* C<sub>12</sub>H<sub>12</sub>N<sub>2</sub>Se<sub>2</sub> (P-1, No. 2): LDA average electron effective mass 2.01 m_e
* AuAgEu<sub>2</sub>As<sub>2</sub> (P-6m2, No. 187), uniaxially strained by +1% along [1-100]: GGA-PBEsol density of states N(E) averaged over approximately E<sub>F</sub> ± 0.2 eV 1.383 states/eV per atom, spin polarisation in the vicinity of the Fermi level 97.02 %, maximum local spin moment 6.575 Bohr magnetons, strain energy 0.698 meV per atom, uniaxial stress σ (positive in tension) 1.075 GPa
* C<sub>3</sub>H<sub>3</sub>N<sub>7</sub>O<sub>3</sub> (P-1, No. 2), biaxially strained by +0.8% in the (100) plane: HSE06+D3 computed direct gap E<sub>g</sub>,dir 4.462 eV, hole effective mass m<sub>h</sub>* harmonically averaged over directions 4.410 m_e, strain energy -0.121 meV per atom, mean in-plane stress σ<sub>∥</sub> (positive = tensile) 0.210 GPa
* CuBa<sub>2</sub>O<sub>3</sub> (Immm, No. 71), biaxially strained by -2.4% in the (001) plane: PET-OMAD-S (machine-learned potential) strain energy 9.881 meV per atom, mean in-plane stress σ<sub>∥</sub> (positive = tensile) -4.141 GPa